Simulation summary

formula; symmetry; system; theory; remark; result
hafnium nitride; Fm-3m, cubic; vacancy-assisted Zn migration, substituting for N, as a complex with a vacant N site; optB86b-vdW on r2SCAN geometries; "not checked against measurements; activation energies built on it missed their lab check"; "barrier to long-range 3D migration 3.44 eV; highest saddle-point energy for solute jumps, relative to the most stable solute–vacancy pair 3.44 eV"
the gas-phase reaction [Cu(OMe)]2 → 2 Cu(OMe); -; -; a collision-limit estimate on ωB97M(2)//PBE0-D3(BJ); not checked against measurements; "common logarithm of an upper bound on the high-pressure-limit rate constant in s⁻¹ at 200 °C -6.0; common logarithm of an upper bound on the high-pressure-limit rate constant in s⁻¹ at 300 °C -1.9; common logarithm of an upper bound on the high-pressure-limit rate constant in s⁻¹ at 400 °C 1.0"
O interstitial in amorphous In-Ga-Zn-O (In:Ga:Zn = 3:1:1); -; at a site where it rests at charge 0 as a peroxide ion, with O bonded to Zn at 1.96 Å, In at 2.22 Å, In at 2.26 Å, and O bonded to Ga at 2.03 Å, Zn at 2.05 Å, In at 2.59 Å; r2SCAN; "a learned potential made the glass; not checked against measurements, and a related check on crystals missed; a single hole may be bound too weakly; one site in one model; a lower form of another sort isn't counted"; effective electron correlation energy (U) -0.25 eV
bare (111)-oriented rhodium surface; -; "O atom (in MoO2; bonded to Mo, and to Rh of the surface) of the adsorbed product of the step MoO2Cl* → MoO2* + Cl* (earlier: MoO2Cl2 dissociates at its bond to Cl), 1.01 nm⁻² coverage"; RPBE ΔSCF on r2SCAN+rVV10 geometries; "its lab check passed, but had no case like this; the product may have lower forms"; O 1s XPS peak position on a Fermi-referenced binding-energy scale calibrated with one measured line 529.48 eV
amorphous InGaZnO4; -; "O atom (bonded to 1 In, 1 Ga and 2 Zn; 3.93 Å from the defect) at an O vacancy holding one H (charge -1; as H on metal; the missing O was bonded to 3 In and 1 Zn; nearest metals In at 2.1 Å, Zn at 2.3 Å, In at 2.5 Å, In at 2.8 Å and Ga at 3.0 Å)"; HSE06 on r2SCAN geometries; "such values missed their lab check; a learned potential made the glass; it may ionize in a larger cell; metals trap two of the electrons, and in HSE06 such forms are almost never as stable as charge +1; includes a lasting rearrangement of the glass"; ¹⁷O quadrupolar coupling constant C_Q -2.38 MHz
gaseous [AlBr3]2; -; name: aluminium tribromide dimer; ωB97M-V//ωB97X-D3(BJ); -; "Br 4p character of the orbital vacated on vertical ionization 99 %; hole-orbital RMS radius (vertical ionisation) 2.4 Å"
amorphous oxide with a metal composition of In:Ga:Zn = 2:1:1; -; In atom (bonded to 6 O at 2.11 to 2.47 Å), non-defective cell, melt-quench realization 3; LAK on r2SCAN geometries; "such values missed their lab check, which had only other elements; a learned potential made the glass"; QCC C_Q for In-115 -92 MHz
nickel-doped penta-PdS2 monolayer, nickel on the palladium site, free-standing; -; -; HSE06; such sites, shapes and spins missed their lab check; "total magnetic moment (spin only) in charge state 0 0.0 μ_B; nearest-neighbor Ni–S distance in charge state 0 2.21 Å; Bader net charge on nickel in charge state 0 0.60 e; total magnetic moment (spin only) in charge state -1 1 μ_B; nearest-neighbor Ni–S distance in charge state -1 2.27 Å; Bader net charge on nickel in charge state -1 0.54 e"
amorphous oxide with a metal composition of In:Ga:Zn = 3:2:1; -; "O atom (bonded to 2 In and 1 Ga; 3.56 Å from the defect) at interstitial H (charge -1; as H on metal; nearest metals In at 1.7 Å, In at 2.0 Å, Ga at 2.6 Å, Ga at 2.7 Å and Ga at 3.5 Å)"; r2SCAN; "not checked against measurements; a learned potential made the glass; usually not the lowest form at this charge; without the cell's charged background, about 0.2 eV higher per unit of positive charge; with the core hole its sign may differ"; "O 1s binding energy shift in the initial-state approximation, relative to the O mean in the pristine film 0.05 eV; initial-state oxygen 1s core-electron binding energy minus that of the same atom without the defect -0.01 eV"
silicon; Fd-3m, cubic; Fe interstitial at the (111) CTB, q = 0; r2SCAN; -; "net atomic charge of Fe from Bader analysis, lowest-energy site in the fault -0.07 e; nearest-neighbour distance of Fe at the lowest-energy site in the fault 2.196 Å; Bader charge on Fe in the bulk-like region far from the fault 0.22 e; nearest-neighbor distance of Fe far from the fault 2.389 Å; defect relaxation volume away from the fault, in the bulk-like region 0.4 Å^3"
amorphous oxide with a metal composition of In:Ga:Zn = 4:1:1; -; O atom (bonded to 3 In and 1 Ga at 1.84 to 2.48 Å), non-defective cell, melt-quench realization 3; HSE06 on r2SCAN geometries; "such values missed their lab check; a learned potential made the glass; the sign means little, as η is near 1"; ¹⁷O quadrupolar coupling constant C_Q 3.30 MHz
HfZrO4; Pc; Fe on Hf's site, polar orthorhombic phase, Hf and Zr in alternate (001) planes, charge +2, spin 2, about C1 symmetry, nucleus: Hf with 7 O at 2.10 to 2.23 Å, 3.7 Å from the atom with the most spin; HSE06; "hardly checked against measurements for such a metal; a lower, rearranged state exists; the ground state is unsure; the isotropic part lacks core polarization"; "hafnium-177 hyperfine interaction tensor eigenvalue closest to zero -2.65 MHz; principal component of A(¹⁷⁷Hf) with the second-largest magnitude -2.71 MHz; ¹⁷⁷Hf A-tensor eigenvalue of largest magnitude -2.93 MHz"
gaseous GeHCl; -; name: chlorogermylene; ωB97M-V//ωB97X-D3(BJ); -; "Ge(4p) character of the attached electron's orbital at the anion's equilibrium geometry 92 %; Cl(3p) character of the attached electron's orbital at the anion's equilibrium geometry 6 %; √⟨r²⟩ of the excess-electron orbital at the anion's equilibrium structure 2.0 Å"
a 4-layer stack of BN in Ab Bc Ca Bc stacking; -; sites lettered from the bottom, anions in capitals; optB86b-vdW; not checked against measurements; "VBM energy with the top-side vacuum level set to zero -5.862 eV; CBM energy referenced to the top-surface vacuum level -1.704 eV"
clean (111)-oriented platinum surface; -; one impact of a neutral 4 eV Xe atom, at peak projectile force in an impact at 45° to the surface normal on a slab at 0 K, incoming line at perpendicular distances of 0.94 and 1.90 Å from two uppermost Pt atoms; r2SCAN molecular dynamics; one trajectory, not a mean; "force acting on the projectile 4.9 eV/Å; distance between the projectile and the nearest Pt atom 2.37 Å; projectile depth below the topmost host atom (negative if above) -2.21 Å"
substrate-free film of 6 cation planes cut parallel to (100) from a halite-type ZnO crystal (Fm-3m); -; clean surface; r2SCAN+rVV10; "not checked against measurements; the k-mesh can miss a band edge"; bulk-referenced electron affinity (average of the two surfaces) 3.75 eV
antipolar orthorhombic (Pbca) HfO2 doped with 3.12 cat.% Pb, charge-compensated by oxygen vacancies on 1.56% of the O sites; -; σ = 0, single SQS configuration, Hf31PbO63; PBEsol; not checked against measurements; "smallest pseudocubic lattice constant 4.987 Å; middle pseudocubic lattice parameter 5.067 Å; longest pseudocubic lattice constant 5.233 Å"
otherwise clean Si(001)-(2×1) with a Ge top layer; -; "reaction PH2* → PH* + H* (decomposition of an adsorbed fragment; the group's H moves to a surface Ge atom that is two bonds from its site, and its P atom bonds to a surface Ge atom that is two bonds from its site) at the two atoms of one dimer (Ge-PH2 and Ge-H), surface supercell of 2.36 nm²"; r2SCAN+rVV10; "not checked against measurements; a state with two lone dangling bonds may have a lower, spin-polarized form"; net energy change on reaction, ΔE 0.35 eV
ZrO2:Ca (Pca2₁, 3.12% cation-site substitution, 1.56% of O sites vacant for charge balance); -; cell and ions relaxed to zero stress, single Zr31CaO63 SQS cell, single-domain state, 1 along the long axis, 3 along P measured from the fluorite phase; r2SCAN+rVV10; not checked against measurements; "C44 83 GPa; C55 81 GPa; C66 114 GPa"
CHF3 adsorbed on bare Ru(0001); -; coverage 0.99 per nm², intact; r2SCAN+rVV10; this method missed its lab check; adsorption energy (negative if bound) -0.28 eV
the gas-phase dissociation HfF3(NH2) → HfF2(NH2) + F; -; -; ωB97M-V//ωB97X-D3(BJ); not checked against measurements; bond dissociation energy (BDE) at 0 K 6.93 eV
a 5-layer stack of MoS2 in AbA BaB AcA BaB AbA stacking; -; sites lettered from the bottom, anions in capitals; HSE06-D3(BJ) on r2SCAN+rVV10 geometries; not checked against measurements; "change in electrostatic potential from the bottom vacuum to the top vacuum 0.0 mV; vertical 2D polarization (up is positive) 0.000 pC/m"
the gas-phase dissociative electron attachment e⁻ + Cu(acac)(C2H4) → Cu(acac)⁻ + C2H4; -; acac: acetylacetonato; r2SCAN-D4//ωB97X-D3(BJ); not checked against measurements; 0 K thermochemical threshold energy 1.50 eV
bare W(110) versus β-Si3N4(0001) with 6.0 OH and 6.0 NH per nm²; -; initial uptake of tetrakis(dimethylamido)hafnium with no inhibitor, gas-phase precursor at a pressure of 10 Pa; transition-state theory on optB88-vdW//r2SCAN+rVV10 (no better than guessing on published processes); "r2SCAN+rVV10 missed its lab check on sticking probabilities; first steps on ideal surfaces, not a film's selectivity; the slab has a lower form; this approach missed its lab check on selectivity; uptake on W(110) may be too high"; "decimal log of the ratio of uptake rates on W(110) and on OH-terminated Si3N4 at 150 °C 0.0; decimal log of the ratio of uptake rates on W(110) and on OH-terminated Si3N4 at 250 °C 0.0; decimal log of the ratio of uptake rates on W(110) and on OH-terminated Si3N4 at 350 °C 0.0"